## bare Ru(0001) surface, reaction Ru(tmm)(CO)3 → C7H5O3Ru* + H* (by C-H scission; Ru(tmm)(CO)3 = tricarbonyl(trimethylenemethane)ruthenium) at a full inhibitor layer of butanal (bound by butanal → C4H7O* + ½ H2; 3.8 per nm²), less one molecule per cell,, 10 Pa gas pressure, 1.57 nm² cell
transition-state theory on rev-vdW-DF2//r²SCAN+rVV10 results
remark: not checked against measurements; an unconfirmed saddle; the inhibitors move aside, over an unknown barrier; with estimated vibrations
log10[k(250 °C)/s⁻¹] for the adsorbed precursor state reacting: 10.1

## bare Mo(110) surface, reaction Mo(NtBu)2(NMe2)2 → Mo(NtBu)2(NMe2)* + NMe2* (Mo(NtBu)2(NMe2)2 = bis(tert-butylimido)bis(dimethylamido)molybdenum) at a full inhibitor layer of butylphosphonic acid (bound by BuPO3H2 → PC4H10O3* + ½ H2; 5.9 per nm²), less one molecule per cell,, 10 Pa gas pressure, 1.54 nm² cell
transition-state theory on optB88-vdW//r²SCAN+rVV10 results
remark: not checked against measurements; a surface atom is drawn up, over an unknown barrier; from a constrained structure, not a true saddle; its electronic state is in doubt; the inhibitors move aside, over an unknown barrier; the reference layer relaxed to a lower form; the top may be a constrained point on the way into the layer; with estimated vibrations
log10[k(250 °C)/s⁻¹] for the adsorbed precursor state reacting: -70.6